Computed values

4H-carborundum, complex of Cl at the C position and vanadium at the Si position, 4H polytype, charge 0, spin 1, on the quasi-cubic site of C and the quasi-cubic site of Si, about Cs symmetry, nucleus: C with 4 Si at 1.87 to 1.89 Å, 4.04 Å from the atom with the most spin, mean of 4 alike by PBEsol on HSE06 geometries -> A_iso(¹³C) 4.57 MHz, anisotropic ¹³C HFC A_aniso (A∥ = A_iso + 2A_aniso) 0.53 MHz, N↑ − N↓ in the atom's Voronoi cell 0.008 electrons
C (Fd-3m), Mo on C's site, charge 0, spin 1, about Td symmetry, nucleus: C with 4 C at 1.54 Å, 3.57 Å from the atom with the most spin, mean of 6 alike by PBEsol on HSE06 geometries -> A_iso(¹³C) -0.06 MHz, anisotropic ¹³C HFC A_aniso (A∥ = A_iso + 2A_aniso) 0.44 MHz, N↑ − N↓ in the atom's Voronoi cell 0.000 electrons